r2SCAN+rVV10 run on tetragonal P4mm PbTiO3 (001) grown on a SrO-terminated SrRuO3(001) bottom electrode and capped with a Pt(001) top electrode, in short circuit, 17 cation planes thick, ending in TiO2, cubic perovskite SrRuO3 and fcc Pt strained to fit the film, abrupt single-domain model, polarized away from the top interface, at the interface that the polarization points toward (remark: not checked against measurements) finished: areal density of contacts from the film's Ti to the electrode's O = 6.6 per nm², shortest length of contacts from the film's Ti to the electrode's O = 1.80 Å, mean length of contacts from the film's Ti to the electrode's O = 1.80 Å, areal density of contacts from the film's O to the electrode's Sr = 26.6 per nm², shortest length of contacts from the film's O to the electrode's Sr = 2.98 Å, mean length of contacts from the film's O to the electrode's Sr = 2.98 Å